Formula  Symmetry  System  Method  Remark  Result
gaseous IO  -  name: iodine monoxide  ωB97X-D3(BJ)  -  zero-point energy 0.043 eV; harmonic vibrational frequency 700 cm^-1
amorphous InGaZnO4  -  Zn atom (neighbours O at 1.87, 1.89 and 1.91 Å; nearest metal Ga at 2.98 Å; 2.7 Å from the defect) at an O vacancy (charge +2; the missing O was bonded to 1 In, 2 Ga and 1 Zn; nearest metals Ga at 2.2 Å, Ga at 2.2 Å, In at 2.3 Å, Zn at 2.7 Å and In at 3.3 Å)  r2SCAN meta-GGA  such values missed their lab check; a learned potential made the glass  ⁶⁷Zn C_Q 52.3 MHz; ηQ 0.25
TiN(111) covered by a complete O layer continuing the N sublattice, with H on one third of the O atoms  -  butanal adsorbed, 0.93 nm² cell  r2SCAN+rVV10  -  shortest distance from the molecule's O to the surface's H 1.72 Å; Bader charge of the adsorbate 0.02 e
pre-reaction complex of the gas-phase protolysis In(CH3)3 + CH3OH → In(CH3O)(CH3)2 + CH4  -  singlet  ωB97M-V//ωB97X-D3(BJ)  not checked against measurements  ΔH(298 K) relative to separated reactants -46.9 kJ mol⁻¹
initially bare Si0.5Ge0.5(100), with buckled dimers (p(2×2)), after adsorbing 6.5 Br per nm²  -  1.23 nm² cell  r2SCAN+rVV10  one random arrangement of the alloy  number of broken back bonds per cell 0.0
SiO2 on Si0.75Ge0.25(001) strained to the silicon lattice  -  Si dangling bond (backed by two Si and one Ge, a centre of the Pb family) near the interface, 0.9 Å into the Si0.75Ge0.25 from interface 1  HISS  one site in one model; the same calculation in HSE06 failed its lab check on Si and SiC  effective correlation energy U (negative for negative-U behavior), charge state 0 1.04 eV
amorphous WO3 with 4.1 OH per nm² (a model of tungsten's native oxide)  -  reaction [C4H12NSi]H* + HfCl4 → [C4H12NSi]HfCl3* + HCl at a full inhibitor layer of bis(dimethylamino)dimethylsilane (bound by SiMe2(NMe2)2 + 2 H* → SiC4H13N* + C2H7N; 2.0 per nm²), 1.46 nm² cell, gas at 10 Pa  transition-state theory on ωB97M-V//r2SCAN+rVV10  not checked against measurements; a product has no bond to the surface, and might desorb; from a constrained structure, not a true saddle; one patch of a glass that a learned potential made; other bonds change too; the products lie above the transition state; the reference layer relaxed to a lower form; with estimated vibrations  lg(r_net / s⁻¹) per site, competing pathways excluded, T = 150 °C -5.9; lg(r_net / s⁻¹) per site, competing pathways excluded, T = 250 °C -1.9; lg(r_net / s⁻¹) per site, competing pathways excluded, T = 350 °C -0.7
tungsten monocarbide (WC)  #187  freestanding [2-1-10]-oriented nanowire, 0.85 nm in diameter,, 16 atoms per repeat, as W8C8  r2SCAN meta-GGA  magnetic here, unlike the bulk, perhaps spuriously; functionals differ widely on its moments; its moments gain little, and may vanish with more k-points; another spin state competes  maximum atomic magnetic moment 0.21 Bohr magnetons; min. on-site moment μ_min (negative if antiparallel to μ_max) -0.08 Bohr magnetons; signed sum of atomic magnetic moments in the 16-atom cell 0.31 Bohr magnetons
vacancy-compensated antipolar Pbca-ZrO2 (6.25 cation% Y, 3.12 cation% Ce, 1.56% of O sites vacant)  -  stress-free, one quasi-random Zr29Y2CeO63 cell  r2SCAN+rVV10  -  effective number of nearest neighbors of Y 6.7; average bond distance of Y to its bonded neighbors 2.280 Å; effective number of nearest neighbors of Zr 6.7; average bond distance of Zr to its bonded neighbors 2.146 Å; effective number of nearest neighbors of Ce 6.8; average bond distance of Ce to its bonded neighbors 2.285 Å
M-phase (P21/c) ZrO2 (001) film with 6 layers of metal ions and vacuum on both sides  -  bare  one-shot HSE06 on r2SCAN+rVV10 orbitals and geometries  not checked against measurements; the k-mesh can miss a band edge  ionisation potential averaged over the two faces 8.08 eV; E_vac − E_CBM averaged over both faces 2.93 eV; calculated electronic band gap (counting any surface states) 5.15 eV
HfAl2O5 (amorphous)  -  reaction Al-O + NH3 → Al-NH2 + H-O of one molecule with one Al-O bond, at one 1.85 Å bond picked as typical, with the attacked Al bonded to 5 O, and the leaving O to 3 Al at angles of 100° and 131° to the bond  transition-state theory on r2SCAN+rVV10  not checked against measurements; a learned potential made the glass; other bonds change too; the search is unsure in glasses with a metal; includes the molecule's move from another atom, where it may react more easily; rough, as the saddle's unstable mode wasn't resolved; no tunnelling or back reaction  log₁₀ k (k in s⁻¹, from the reactant complex, 400 °C) -0.3; log₁₀ k (k in s⁻¹, from the reactant complex, 900 °C) 5.6
w-Al0.83Sc0.17N:Y with Y at 4.17% of cation sites  -  stress-free, one quasi-random Al38Sc8Y2N48 cell  DFT-LDA  not checked against measurements  a 3.190 Å; unit-cell edge c 4.984 Å
reaction SiF2N(CH3)2* → SiFN(CH3)2* + F* on Ru/Si-terminated CsCl-type RuSi(110)  -  -  harmonic transition-state theory on RPBE//rev-vdW-DF2  -  log10 of the forward rate constant in s⁻¹ at 200 °C 7.1; log10 of the forward rate constant in s⁻¹ at 300 °C 8.3; log10 of the forward rate constant in s⁻¹ at 400 °C 9.2; lg(k_rev/s⁻¹) at 300 °C, site-normalised, unit coverages 13.1
gaseous ZnCl2(NH3)  -  name: amminedichlorozinc  binary-encounter-Bethe (BEB) theory on Hartree-Fock orbitals with an ωB97M-V threshold  not checked against measurements  peak total electron-impact ionisation cross-section 12.3 Å²; electron impact energy at maximum σ_ion 74 eV
metallic rhodium (Rh)  #225  Rh-site Ir impurity at the 60° dislocation (b = 1/2⟨110⟩), Burgers vector 1/2⟨110⟩, line along ⟨110⟩, glide plane (111), one defect per 8.0 Å of line  DFT (PBEsol)  -  dNN(Ir) at the dislocation core 2.64 Å; Löwdin atomic charge of Ir at the dislocation core 0.24 e; lowest-energy site to core center distance 5.0 Å; excess Voronoi volume of its most stable site in the clean dislocation core 4.4 %
a 3-atom In cluster on a free monolayer of MoS2, with one top S in 16 missing  -  lowest form found, unreacted with the surface  DFT (PBEsol)  the same calculation in r2SCAN+rVV10 missed its lab check; each separated part has a vacancy of its own; a much lower form may have been missed; the flat form isn't level  energy released per atom when isolated adatoms aggregate into the cluster (positive if exothermic) -0.14 eV; energy required to detach a single atom from the cluster onto the bare surface as an isolated adatom -0.18 eV
an O vacancy holding one H in amorphous In-Ga-Zn oxide (In:Ga:Zn = 1:2:1)  -  mean over sites, Fermi level at the conduction band minimum, against ½O2 and ½H2  r2SCAN meta-GGA  a learned potential made the glass; not checked against measurements; some of its traps are shallow in r2SCAN, and may ionise in a larger cell  energy required to form the defect in charge state -1 4.72 eV
bare silicon (001) surface with a 2×1 reconstruction  -  band of the rock of SiH3 bonded to C (the higher in wavenumber of 2 such; 2 modes per cell) at the reacting site after the step SiH4(g) → SiH3* + H* (at the two atoms of one dimer (bare Si and bare C)), 2.4 nm² cell  DFT (PBEsol)  not checked against measurements; the product may have lower forms  surface-normal component of the infrared intensity per cell 0.8 km/mol
gaseous YCl(SH)  -  name: chloro(sulfanyl)yttrium  ωB97M-V//ωB97X-D3(BJ)  not checked against measurements  adiabatic electron affinity 1.55 eV
α-Al2O3  R-3c  interstitial N, charge 0, spin 1/2, about C1 symmetry  r2SCAN on HSE06 geometries  -  total spin-up minus spin-down population of the Al atoms 0.04 electrons; total spin-up minus spin-down population of the N atoms 0.47 electrons; total spin-up minus spin-down population of the O atoms 0.49 electrons
a single Mo adatom on Cu(100) with Au in a quarter of its top layer  -  -  r2SCAN+rVV10  the added element's arrangement is assumed  nearest-neighbor Cu distance at the saddle point of the minimum-barrier hop 2.42 Å; zTS − z_top(clean) for the lowest-barrier hop 1.86 Å; Bader charge in the transition state (TS) of the easiest hop 0.48 e; absolute value of the Hirshfeld-projected spin moment on the adatom, easiest-hop TS 4.36 Bohr magnetons
the reaction CHNH* → CH* + NH* on Al-terminated RuAl(100)  -  -  rev-vdW-DF2  this method missed its lab check  forward barrier Ea,fwd, referenced to the adsorbed reactant 1.28 eV
CaPdIn2  Cmcm  r2SCAN structure, axes a < c < b  PBEsol + Boltzmann transport with a constant relaxation time  the same calculation in r2SCAN missed its lab check on Hall coefficients for a constant mean free path; a component's sign depends on the scattering that is assumed  ordinary RH (B ∥ a, B → 0, 295 K) -0.631 ×10⁻¹⁰ m³/C; low-field ordinary Hall constant at 295 K for a field applied along the b direction (positive if hole-like) 2.96 ×10⁻¹⁰ m³/C; ordinary Hall coefficient R0 in the low-field limit (T = 295 K, H ∥ c, negative for electrons) 1.20 ×10⁻¹⁰ m³/C; direction-averaged initial slope dρ_H/dB of the ordinary Hall resistivity at 295 K (negative if electron-like) 1.17 ×10⁻¹⁰ m³/C
gas-phase dissociation GaF3(NHMe2) → GaF2(NHMe2) + F  -  -  r2SCAN-D4//ωB97X-D3(BJ)  not checked against measurements  ΔE_diss(0 K) 5.59 eV
180° DW on (010) in o-HfO2 (Pca21)  -  with the tetragonal pattern kept and the polar layers shifted by half a cell, at +1% biaxial strain across the polar axis  r2SCAN meta-GGA  not checked against measurements  domain wall energy density 329.3 mJ/m²; wall-migration barrier for the entire wall advancing one step, each O staying in its own cation tetrahedron 20.1 mJ/m²; polarization change across the domain wall, O staying in its cation tetrahedron 96.6 μC/cm²
clean ruthenium (0001) surface  -  reaction BuNH2 → C4H10N* + H* (by C-H scission; BuNH2 = butylamine), 1.01 nm² cell  RPBE//r2SCAN+rVV10  r2SCAN+rVV10 missed its lab check on barriers  activation energy from the adsorbed state 0.83 eV; ΔE‡ relative to the separated reactants 0.57 eV
sinoite (disilicon dinitride oxide)  -  oxygen vacancy defect, charge +1, spin 1/2, about Cs symmetry, nucleus: Si with 1 O at 1.62 Å and 3 N at 1.71 to 1.75 Å, 3.0 Å from the atom with the most spin, mean of 2 alike  r2SCAN on HSE06 geometries  this charge is never the stable one  Voronoi spin population of the atom 0.005 electrons
bare W(110)  -  intact adsorbed SiMe3(NHSiMe3), coverage 0.88 per nm²  r2SCAN on r2SCAN+rVV10 geometries  at best metastable, as a reacted form is lower  work function (WF) of the surface with the adsorbed species 3.41 eV
N on O's site in amorphous In-Ga-Zn oxide (In:Ga:Zn = 4:1:1)  -  at an O site originally bonded to In at 2.07 Å, In at 2.10 Å, In at 2.23 Å  HSE06 (relaxed in HSE06)  a learned potential made the glass; not checked against measurements, and a related check on crystals missed; one site in one model  reaction energy for filling the oxygen vacancy with ½N2 (charge state 0 → -1, Fermi level at the CBM, negative if favorable) 1.36 eV; reaction energy for filling the oxygen vacancy with ½N2 (charge state +2 → -1, Fermi level at the CBM, negative if favorable) 1.72 eV
α-tellurium(IV) oxide  -  germanium substitutional on tellurium  r2SCAN with HSE06 band edges  such peaks were too low in GaN  emission maximum assuming radiative hole capture by a center of charge -2 1.34 eV
reaction Al(CH3CH(CH2)CH3)(CH2CHCH2)* → Al(CH3CH(CH2)CH3)* + CH2CHCH2* on Al/Rh-terminated RhAl(110)  -  -  optB88-vdW//rev-vdW-DF2  this method puts whole depositions too far uphill  reaction energy at infinite separation of the adsorbed species -0.31 eV
w-GaN:Sc with Sc at 8.33% of cation sites  -  (0001) film at 0% biaxial strain, one quasi-random Ga44Sc4N48 cell, lowest unconstrained path found for polarization reversal in 48 formula units  HSE06 on r2SCAN+rVV10 geometries  -  calculated electronic band gap (at the transition state) 3.25 eV